DFT results

* bare Ru(0001) surface, tetrakis(dimethylamido)titanium adsorbed, 1.01 nm² supercell: RPBE//r²SCAN+rVV10 (remark: not checked against measurements; crowded by its periodic images) molecular adsorption energy (negative if bound) 0.55 eV
* bare W(110), tetrakis(tert-butoxo)hafnium adsorbed on a full inhibitor layer of acetylacetone (enol) (bound by Hacac → C5H7O2* + ½ H2; 2.7 per nm²), 1.48 nm² cell: r²SCAN+rVV10 (remark: not checked against measurements) molecular adsorption energy (negative if bound) -0.88 eV
* TiN (100), bare, bis(cyclopentadienyl)dihydridomolybdenum adsorbed on a full inhibitor layer of acetic acid (bound by AcOH → C2H3O2* + ½ H2; 5.6 per nm²), 1.78 nm² supercell: r²SCAN+rVV10 (remark: not checked against measurements) molecular adsorption energy (negative if bound) -0.55 eV
* a-HfO2 slab with 6.7 surface OH per nm², tetrakis(dimethylamido)hafnium adsorbed on a full inhibitor layer of trichloro(propyl)silane (bound by Si(nPr)Cl3 + H* → SiC3H7Cl2* + HCl; 2.5 per nm²), less one molecule per cell,, 1.19 nm² supercell: optB88-vdW//r²SCAN+rVV10 (remark: not checked against measurements; one patch of a glass that a learned potential made) molecular adsorption energy (negative if bound) -1.28 eV